First-principles data

When CoCu2Ba2O2S2 (I4/mmm, tetragonal) is calculated with HSE, the high-frequency dielectric constant ε∞ is 5.77, the RI is 2.40, the n_max − n_min is 0.047, the sub-bandgap reflectance is 0.170 and the optical polarizability is 22.8 Å³ per formula unit. When BaScSe2F (P4/mmm) is calculated with HSE, the high-frequency dielectric constant ε∞ is 5.68, the RI is 2.38, the n_max − n_min is 0.444, the sub-bandgap reflectance is 0.167 and the optical polarizability is 17.4 Å³ per formula unit. We ran r²SCAN on La2ZnSnO6 (R-3) (remark: has imaginary modes) and found that its high-frequency dielectric constant ε∞ is 4.57, its RI is 2.14, its n_max − n_min is 0.091, its sub-bandgap reflectance is 0.132, its optical polarizability is 16.9 Å³ per formula unit and its highest polar LO phonon frequency is 654 1/cm. We ran HSE on RhLi3H4 (Cmcm, orthorhombic) and found that its high-frequency dielectric constant ε∞ is 8.71, its RI is 2.95, its n_max − n_min is 2.092, its sub-bandgap reflectance is 0.244 and its optical polarizability is 12.6 Å³ per formula unit.